[PBEsol] PdPtNi2Si4 [P1]: volume = 13.3 Å³/atom
[SevenNet-0+D3(BJ) (machine-learned potential)] Sb2STe2 [P2/m]: volume = 28.9 Å³/atom
[HSE06] TiZn2Al5 [C2/m], +2% (010) biaxial strain: volume = 16.6 Å³/atom
[r2SCAN] Cs3H2F [Immm]: volume = 30.2 Å³/atom
[MACE-MPA-0 (machine-learned potential)] Sc2VAsO8 [I-4], +1% uniaxial strain along [001]: volume = 10.9 Å³/atom
[r2SCAN+D3(BJ)] PdV2Se6 [C2/m]: volume = 19.8 Å³/atom
[HSE06] NbRhPtPd [P4mm]: volume = 15.2 Å³/atom
[r2SCAN] TiP [I41md]: volume = 15.7 Å³/atom